When Cd4ZnHgSe5Te (space group Cm, no. 8) is calculated with r2SCAN, the E_form is -0.64 eV atom⁻¹. When intermetallic WAl (space group P4/nmm, no. 129) is calculated with r2SCAN+SOC, the E_form is -0.10 eV atom⁻¹. When YPSe4 (space group P-1) is calculated with r2SCAN+D3(BJ), the E_form is -1.00 eV atom⁻¹. When intermetallic TiAgAuGa (space group P4/nmm, no. 129) is calculated with HSE06, the E_form is -0.17 eV atom⁻¹. When Pb2Sn2S3Se (space group P4mm, no. 99) is calculated with PET-OMat-S (machine-learned potential), the E_form is -0.49 eV atom⁻¹. When intermetallic Mg12RhIn3 (space group P4/mmm, no. 123) is calculated with PET-OMAD-S (machine-learned potential), the E_form is -0.13 eV atom⁻¹. We ran PET-OMAD-S+D3(BJ) (machine-learned potential) on aluminum tin selenide (Al2SnSe) (space group I-42d, no. 122) and found that its E_form is -0.14 eV atom⁻¹. We ran PBEsol on Rh6SnPb (space group Cmmm) (remark: doubtful: it relaxed to a cell whose proportions differ from the given one's by over 8%) and found that its E_form is -0.09 eV atom⁻¹.